Computed values

crystal & case & method & remark & result \\
\hline
bare Mo(110) & ordered monolayer of the phosphonic acid C2H7O3P (R-PO(OH)2 → RPO3H* + ½ H2, R = ethyl) & rev-vdW-DF2 & not checked against measurements; a small difference, which magnifies errors & incremental reaction energy per added molecule (3.58 → 4.09 nm⁻², negative if exothermic) -3.2 eV; incremental reaction energy per added molecule (4.09 → 4.77 nm⁻², negative if exothermic) -3.6 eV \\
H-terminated Si(111) (one H per surface Si atom) & ordered monolayer of the alkene C14H12 (Si-H* + R-CH=CH2 → Si-CH2CH2R*, R = biphenyl-4-yl) & rev-vdW-DF2 & not checked against measurements; a small difference, which magnifies errors & incremental reaction energy per added molecule (3.13 → 3.91 nm⁻², negative if exothermic) -2.7 eV; incremental reaction energy per added molecule (3.91 → 5.21 nm⁻², negative if exothermic) -0.5 eV \\
(1̄11) face of bare monoclinic HfO₂ & ordered monolayer of the sulfonic acid C10H5F17O3S (R-SO3H → RSO3* + H*, R = 1H,1H,2H,2H-perfluorodecyl, H* on a surface anion) & rev-vdW-DF2 & not checked against measurements; a small difference, which magnifies errors & incremental reaction energy per added molecule (2.29 → 3.44 nm⁻², negative if exothermic) -2.8 eV \\
pristine Cu(111) & inhibitor layer of octylphosphonic acid (bound by OctPO3H2 → PC8H18O3* + ½ H2), A = 1.48 nm² per cell & RPBE//r2SCAN+rVV10 & r2SCAN+rVV10 missed its lab check on layers' densities and losses & reaction energy per added molecule from 4 to 4.7 per nm² 0.54 eV; reaction energy per added molecule from 4.7 to 5.4 per nm² 3.32 eV; reaction energy per added molecule from 5.4 to 6.1 per nm² 6.69 eV \\
amorphous SiO₂ with 4.1 OH/nm² & inhibitor layer of butanethiol (bound by BuSH + OH* → C4H9S* + H2O), A = 1.45 nm² per cell & ωB97M-V//r2SCAN+rVV10 & r2SCAN+rVV10 missed its lab check on layers' densities and losses; one patch of a glass that a learned potential made; the full layer is unfavourable at 200 °C and 100 Pa; the slab has a lower form; this layer may not form & reaction energy per added molecule from 2.8 to 3.4 per nm² 0.55 eV; reaction energy per added molecule from 3.4 to 4.1 per nm² 1.04 eV \\
clean alpha-Al₂O₃ (0001) & ordered monolayer of the thiol C10H5F17S (R-SH → RS* + H*, R = 1H,1H,2H,2H-perfluorodecyl, H* on a surface anion) & r2SCAN+rVV10 on rev-vdW-DF2 geometries & not checked against measurements; a small difference, which magnifies errors & incremental reaction energy per added molecule (2.56 → 3.41 nm⁻², negative if exothermic) -1.7 eV \\
bare W(110) & ordered monolayer of the thiol C4H10S (R-SH → RS* + ½ H2, R = butyl) & r2SCAN+rVV10 on rev-vdW-DF2 geometries & not checked against measurements; a small difference, which magnifies errors & incremental reaction energy per added molecule (3.54 → 4.04 nm⁻², negative if exothermic) -2.8 eV; incremental reaction energy per added molecule (4.04 → 4.72 nm⁻², negative if exothermic) -2.5 eV \\
(001) face of bare monoclinic WO₃ & ordered monolayer of the alcohol C10H5F17O (R-OH → RO* + H*, R = 1H,1H,2H,2H-perfluorodecyl, H* on a surface anion) & BEEF-vdW on rev-vdW-DF2 geometries & not checked against measurements; a small difference, which magnifies errors; at one density or more, protons moved, so the layer isn't quite the equation's product & incremental reaction energy per added molecule (1.84 → 3.69 nm⁻², negative if exothermic) -1.9 eV \\
clean cobalt (0001) surface & ordered monolayer of the amine C4H11N (R-NH2 → RNH2*, R = butyl) & BEEF-vdW on rev-vdW-DF2 geometries & not checked against measurements; a small difference, which magnifies errors & incremental reaction energy per added molecule (3.81 → 4.76 nm⁻², negative if exothermic) -1.2 eV; incremental reaction energy per added molecule (4.76 → 5.44 nm⁻², negative if exothermic) 0.5 eV \\
pristine Pt(111) & inhibitor layer of trimethoxy(propyl)silane (bound by Si(nPr)(OMe)3 → SiC6H15O3* + ½ H2), A = 1.67 nm² per cell & rev-vdW-DF2//r2SCAN+rVV10 & r2SCAN+rVV10 missed its lab check on layers' densities and losses & reaction energy per added molecule from 0 to 0.6 per nm² -0.84 eV; reaction energy per added molecule from 0.6 to 1.2 per nm² -0.68 eV; reaction energy per added molecule from 1.2 to 1.8 per nm² -0.62 eV; reaction energy per added molecule from 1.8 to 2.4 per nm² 0.66 eV \\
TiN (100), bare & inhibitor layer of methoxytrimethylsilane (bound by SiMe3(OMe) → SiC4H11O* + ½ H2), A = 1.78 nm² per cell & RPBE//r2SCAN+rVV10 & r2SCAN+rVV10 missed its lab check on layers' densities and losses; its electronic state is in doubt; this layer may not form & reaction energy per added molecule from 0 to 0.6 per nm² 0.68 eV; reaction energy per added molecule from 0.6 to 1.1 per nm² 0.82 eV; reaction energy per added molecule from 1.1 to 1.7 per nm² 0.58 eV; reaction energy per added molecule from 1.7 to 2.2 per nm² 0.89 eV; reaction energy per added molecule from 2.2 to 2.8 per nm² 2.93 eV \\
clean tantalum (110) surface & ordered monolayer of the thiol C6H6S (R-SH → RS* + ½ H2, R = phenyl) & BEEF-vdW on rev-vdW-DF2 geometries & not checked against measurements; a small difference, which magnifies errors; at one density or more, a packing with broken molecules is lower, so the layer may not last & incremental reaction energy per added molecule (3.72 → 4.35 nm⁻², negative if exothermic) -3.6 eV \\
bare Ru(0001) & inhibitor layer of benzotriazole (bound by benzotriazole → C6H5N3*), 1.57 nm² cell & rev-vdW-DF2//r2SCAN+rVV10 & r2SCAN+rVV10 missed its lab check on layers' densities and losses & reaction energy per added molecule from 0 to 0.6 per nm² -4.21 eV; reaction energy per added molecule from 0.6 to 1.3 per nm² -3.80 eV; reaction energy per added molecule from 1.3 to 1.9 per nm² -3.04 eV; reaction energy per added molecule from 1.9 to 2.5 per nm² -2.10 eV \\
unmodified Cu₂O (111) surface & ordered monolayer of the thiol C6HF5S (R-SH → RS* + H*, R = pentafluorophenyl, H* on a surface anion) & r2SCAN+rVV10 on rev-vdW-DF2 geometries & not checked against measurements; a non-stoichiometric surface may be more stable; a small difference, which magnifies errors; at one density or more, the molecules pull a cation off the surface, and may etch it; at one density or more, includes a rearrangement of the surface & incremental reaction energy per added molecule (2.15 → 3.23 nm⁻², negative if exothermic) -2.2 eV \\
clean gold (111) surface & ordered monolayer of the carboxylic acid C9H18O2 (R-COOH → RCOO* + ½ H2, R = octyl) & BEEF-vdW on rev-vdW-DF2 geometries & not checked against measurements; without the herringbone reconstruction; a small difference, which magnifies errors & incremental reaction energy per added molecule (3.92 → 4.58 nm⁻², negative if exothermic) 0.0 eV; incremental reaction energy per added molecule (4.58 → 5.49 nm⁻², negative if exothermic) 1.5 eV \\
hydroxylated monoclinic ZrO2(-111), with 4.5 bridging OH per nm² & inhibitor layer of bis(dimethylamino)dimethylsilane (bound by SiMe2(NMe2)2 + H* → SiC4H12N* + C2H7N), 1.33 nm² cell & r2SCAN+rVV10 & this method missed its lab check on layers' densities and losses & reaction energy per added molecule from 0 to 0.8 per nm² -1.61 eV; reaction energy per added molecule from 0.8 to 1.5 per nm² -1.70 eV; reaction energy per added molecule from 1.5 to 2.3 per nm² -1.55 eV; reaction energy per added molecule from 2.3 to 3 per nm² 0.50 eV \\
a-Si₃N₄ surface bearing 4.3 NH₂ groups and 4.3 NH groups per nm² & inhibitor layer of benzotriazole (bound by benzotriazole + NH2* → C6H4N3* + NH3), A = 1.16 nm² per cell & HSE06-D3(BJ)//r2SCAN+rVV10 & r2SCAN+rVV10 missed its lab check on layers' densities and losses; one patch of a glass that a learned potential made; the slab has a lower form & reaction energy per added molecule from 0 to 0.9 per nm² -0.56 eV; reaction energy per added molecule from 0.9 to 1.7 per nm² -0.47 eV; reaction energy per added molecule from 1.7 to 2.6 per nm² -0.24 eV; reaction energy per added molecule from 2.6 to 3.4 per nm² -0.10 eV; reaction energy per added molecule from 3.4 to 4.3 per nm² 0.53 eV \\
TiO₂(101) (anatase, clean surface) & ordered monolayer of the phosphonic acid C10H6F17O3P (R-PO(OH)2 → RPO3H* + H*, R = 1H,1H,2H,2H-perfluorodecyl, H* on a surface anion) & optB88-vdW on rev-vdW-DF2 geometries & not checked against measurements; a small difference, which magnifies errors & incremental reaction energy per added molecule (2.07 → 2.58 nm⁻², negative if exothermic) -4.1 eV; incremental reaction energy per added molecule (2.58 → 3.45 nm⁻², negative if exothermic) -3.3 eV \\